Formula; Space group; System; Functional; Remark; Result
S-adsorbed Ge(100) (θ = 9.4 S/nm², clean starting surface: p(2×2), buckled dimers); -; reaction 1/2 S2(g) → S(surface), 1.28 nm² surface cell; rev-vdW-DF2//r²SCAN+rVV10; "r2SCAN+rVV10 missed its lab check on metals; a rebuilt layer, which a real surface needn't reach"; "mean energy change of the reaction on going from zero to this coverage -1.56 eV; mean reaction energy between 6.2 nm⁻² and this coverage -1.25 eV"
Si(100)-(2×1), with one H on each dimer atom; -; "etch step (*Si)SiI3 → *SiI + SiI2(g) (SiI2 leaving; once the site has reacted with 2 HI), 1.18 nm² cell"; rev-vdW-DF2//r²SCAN+rVV10; "r2SCAN+rVV10 missed its lab check on barriers; may include the relief of strain in an etched pit"; reverse barrier height measured from the adsorbed product state 0.32 eV
surface reaction CH₃OH(ads) → CH₃O(ads) + H(ads) on Cp-covered Rh(111) (1.9 Cp nm⁻²); -; surface cell area 1.57 nm²; optB88-vdW//rev-vdW-DF2; "the same calculation in rev-vdW-DF2 missed its lab check on clean surfaces' barriers; any barrier to entering the layer is left out"; E_TS − E(gas-phase reactant) 0.08 eV
As-doped Si₃Ge (P-4m2, 0.521% of Si sites substituted, 1.9×10²⁰ cm⁻³); -; ordered-alloy crystal, periodically repeated neutral dopant, C2v site next to 2 Si and 2 Ge, fixed undoped r2SCAN cell, no spin–orbit coupling; r2SCAN; "not checked against measurements; another form is close in energy, and other methods may prefer it"; electron–dopant scattering potential (rms matrix element × cell volume) for states 0.40 Å⁻¹ apart and 0.20 eV from the band edge 53 eV Å³
cubic lanthana; Ia3̄, #206; Pd in an interstitial position (Pdᵢ), optimal growth conditions for doping, Pd at 0 eV on a chemical-potential scale where the pure element is 0; r²SCAN with HSE06 band edges; "a lower state may be missing; the defect may not keep this charge in a larger cell; not checked against measurements"; formation energy E_f of the defect with charge -4 for a Fermi level at the top of the valence band 20.07 eV
LaF3(0001); -; "ligand transfer F* + BCl3 → Cl* + BFCl2, which hands Cl to a top La atom (originally bonded to 9 F; already with 2 Cl in place of as many F), 1.33 nm² cell"; r²SCAN+rVV10; "not checked against measurements; other bonds change too"; "binding energy of the reactant on the surface before reaction (negative if bound) -1.23 eV; energy of the separated products relative to the separated reactants -0.72 eV; reaction energy from the separated reactants to the adsorbed products, before desorption -1.16 eV; energy to desorb the gaseous product 0.44 eV"
vanadium disilicide (VSi₂); P6₂22, #180; C40-type, [101̄0] tensile loading, transverse and shear stresses relaxed; r2SCAN; -; "length of the most stretched V–Si bond at 0% tensile strain 2.648 Å; length of the most stretched V–Si bond at 1% tensile strain 2.679 Å; length of the most stretched V–Si bond at 2.5% tensile strain 2.725 Å; length of the most stretched V–Si bond at 5% tensile strain 2.805 Å; length of the most stretched V–Si bond at 7.5% tensile strain 2.888 Å; length of the most stretched V–Si bond at 10% tensile strain 2.975 Å"
Sn at the Ir(111)/TiN(111) coincidence interface with Ti-terminated TiN; -; most compressed Ir site, solute density 1/1.02 nm⁻², coincidence cell 16:13, twist 13.9°, ε(TiN) = 0.8%, 0.8%; r2SCAN; "not checked against measurements; an idealized interface, with no sites tried inside the TiN"; solute segregation energy, referenced to a substitutional site in bulk Ir (negative values favour segregation) 0.06 eV
a-Y₂O₃; -; reaction Y-O + HBr → Y-Br + H-O of one molecule with one Y-O bond, minimum over the sampled bonds of this type; PBE0-D3(BJ) on r²SCAN+rVV10 geometries; "the same calculation in r2SCAN+rVV10 missed its lab check on reaction energies; a learned potential made the glass; the search is unsure in glasses with a metal; the attacked bond doesn't fully break; includes a lasting rearrangement of the glass"; product-state energy with the free molecule plus empty glass as the zero of energy (negative = more stable) -2.07 eV
perovskite SrTiO3 with 4 Ca for Sr and 4 Hf for Ti in 8 formula units; -; one quasi-random cell, stress-free, space group P1; PBEsol; not checked against measurements; "lowest optical phonon frequency at q = 0 (40-atom cell, no non-analytic correction) 61 cm^-1; max. optical phonon freq. at Γ (40-atom cell, no NAC) 819 cm^-1"
the transition state of the gas-phase protolysis MoI4 + CH3OH → Mo(CH3O)I3 + HI; -; triplet path; ωB97X-D3(BJ); -; "bond-breaking Mo···I distance 2.90 Å; Mayer bond order for the Mo-I bond being cleaved 0.57; bond-breaking H···O distance 1.45 Å; Mayer bond order for the H-O bond being cleaved 0.17; Mo···O separation in the nascent bond 1.92 Å; Mayer bond order of the developing molybdenum–oxygen bond 0.77"
amorphous InGaZnO₄ surface with 6.9 OH groups per nm²; -; band of the torsion of OH bonded to Ga (one mode per cell) at the reacting site before the step O-ZrCl3* + H2O → O-ZrCl2(OH)* + HCl (earlier: ZrCl4 binds at O-H and loses Cl as HCl), cell area 1.2 nm²; PBEsol; "not checked against measurements; one small patch, and a learned potential made the glass; other bonds also changed, which the equation doesn't show"; IR band intensity per simulation cell (electric field along the surface normal) 12 km/mol
alpha-cristobalite SiO₂ (101) surface carrying 4.9 × 10¹⁴ single silanols/cm²; -; "band of the C-C stretch of CH3 bonded to C (mixed with the N-C stretch of CH2 bonded to C and N; rock of CH3 bonded to C; the lower in wavenumber of 2 such; one mode per cell) at the reacting site before the step O-Hf(NEtMe)(OH)2* + H2O → O-Hf(OH)3* + HNEtMe (earlier: Hf(NEtMe)4 binds at O-H and loses NEtMe as HNEtMe, then H2O replaces the grafted group's NEtMe with OH, releasing HNEtMe (twice)), cell area 1.6 nm²"; PBEsol; not checked against measurements; IR band intensity per simulation cell (electric field along the surface normal) 24 km/mol
fluorinated m-HfO₂(1̄11) at a coverage of 18.3 F atoms nm⁻²; -; "surface Hf atom (bonded to 4 F and 4 O; 2.2 Å below the adsorbate-free surface's top heavy atom) beside intact adsorbed H2S, adsorbed at a surface density of 0.76 × 10¹⁴ per cm²"; r²SCAN+rVV10; "the surface is metastable, as it has a lower form; a bond of the surface opens"; "shortest Hf–F bond 1.90 Å; max. Hf-F bond distance 2.22 Å; shortest Hf–O bond 2.10 Å; max. Hf-O bond distance 2.40 Å"
amorphous indium gallium zinc oxide with an atomic ratio of In:Ga:Zn = 5:1:6; -; "O atom (neighbours Ga at 1.87 Å (which has 3 O), Zn at 1.92 Å (4 O), Zn at 2.04 Å (5 O), In at 2.43 Å (6 O); 2.78 Å from the defect) at an O vacancy holding one H (charge 0; as H on metal; the missing O was bonded to 1 In, 1 Ga and 1 Zn; nearest metals Zn at 1.7 Å, Ga at 1.8 Å, In at 2.3 Å, Zn at 3.4 Å and Zn at 3.5 Å)"; LAK on r²SCAN geometries; "a learned potential made the glass; it may ionize in a larger cell; this form is never the stable one in HSE06"; "s-orbital spin population in the atom's PAW sphere 0.004 electrons; p component of the local spin magnetization in the PAW sphere 0.058 electrons"
substitutional C on the Si site with added H near the SiO₂/4H-SiC{0001} interface; -; 3.8 Å deep in 4H-SiC, interface 2, C-face (0001̄) 4H-SiC/SiO₂; HSE06; "one site in one model; the passivant doesn't stay bonded at the defect"; total spin moment in charge state +1 0.00 μ_B
amorphous Ga-Zn-O with Ga:Zn = 1:1; -; "Zn atom (bonded to 4 O; to 3 O without the defect; 2.82 Å from the defect) at interstitial H (charge -1; as a hydroxyl; nearest metals Zn at 2.2 Å, Zn at 2.3 Å, Zn at 2.4 Å, Zn at 2.5 Å and Zn at 2.8 Å)"; r2SCAN; "such values missed their lab check; a learned potential made the glass; metals trap two of the electrons; includes a lasting rearrangement of the glass"; "electric quadrupole interaction constant C_Q(⁶⁷Zn) -18.1 MHz; η (EFG) 0.66"
reaction 7/6 [Al(N(CH3)2)3]2(g) + TiI4(g) → TiAl(s) + 4/3 AlI3(g) + 7/2 HN(CH3)2(g) + 7/2 CH3NCH2(g); -; -; r²SCAN+rVV10//rev-vdW-DF2; this method missed its lab check, putting depositions too far uphill; "electronic contribution to the reaction energy 8.79 eV; Δ_rG at 200 °C, p_i = 1 bar for every gas 3.33 eV; Δ_rG at 300 °C, p_i = 1 bar for every gas 2.28 eV; Δ_rG at 400 °C, p_i = 1 bar for every gas 1.25 eV"
Ga-site vacancy close to the interface of SiO₂ on the polar GaN faces; -; 1.2 Å into the GaN from interface 2 (N-face (0001̄) GaN against SiO₂), site bonded to 4 N; HSE06; "one site in one model; includes a wider rearrangement of the stack; not converged with the cell's size; this method missed its lab check"; "U_eff = E(q+1) + E(q−1) − 2E(q) at q = +3 1.57 eV; U_eff = E(q+1) + E(q−1) − 2E(q) at q = +2 0.39 eV; U_eff = E(q+1) + E(q−1) − 2E(q) at q = +1 0.12 eV"
Σ13 (510)[001] symmetric tilt grain boundary in C11b WSi2; -; -; LAK + Landauer transport; "the same calculation in r2SCAN missed its lab check on pure metals' clean boundaries; sensitive to the cell, as the crystal has few channels"; "specific resistance (resistance × area) 7.48 fΩ m²; average probability of electron reflection 48.7 %; specific Landauer conductance (per unit area) 0.06506 ×10¹⁵ S/m²"
a shorted capacitor of polar (Pca21) HfO2 (001) between Ti-ended TiN(111) electrodes; -; 8 cation planes thick, rock-salt TiN strained to fit the film, abrupt single-domain model, polarization counted from cubic fluorite, with 1 O removed for each outermost cation at its top interface, at the bottom electrode; r²SCAN+rVV10; "this method missed its lab check; electrons in the film probably pin an interface's barrier; includes any change in the interface's bonding"; ferroelectric modulation of the electron barrier height (polarisation away from minus towards the electrode) -0.26 eV
extra Ag atom in organosilicate glass (SiCOH) with one methyl group to each Si; -; charge state q = +1, arithmetic mean over cells; r2SCAN; the glass is a bond-switching model; "QTAIM charge of Ag at the transition state of migration 0.71 e; M_tot at the migration TS 0.0 μ_B; first-neighbor distance of Ag at the saddle point for migration 2.11 Å; strain energy of the glass at the transition state of migration 0.47 eV"
amorphous La2Si2O7; -; reaction Si-O + H2 → Si-H + H-O of one molecule with one Si-O bond, at one 1.61 Å bond picked as typical, with the attacked Si bonded to 4 O, and the leaving O to 1 Si and 2 La at angles of 95° and 139° to the bond, with the molecule beside it, before it reacts; r²SCAN+rVV10; a learned potential made the glass; "atoms-in-molecules (AIM) charge on the Si undergoing attack 3.21 e; q_Bader(leaving O) -1.54 e; Bader charge on the attacking H atom of the molecule 0.05 e; Bader charge on the transferred H atom -0.06 e"
Si2N2O; Cmc21; vanadium (V, which isn't a vacancy) on Si's site, charge -1, spin 1, about C1 symmetry, nucleus: Si with 1 O at 1.63 Å and 3 N at 1.68 to 1.74 Å, 3.06 Å from the atom with the most spin; DD-PBE0 on HSE06 geometries; -; ∫(ρ↑ − ρ↓) dV over the atom's Voronoi cell 0.006 electrons